DFT results

Within rev-vdW-DF2, Al2GaN2As (I-4m2) is found to have an energy of formation of -0.61 eV per atom. Within GGA-PBEsol, ScSr2NbO6 (P4/mmm) is found to have an energy of formation of -3.15 eV per atom.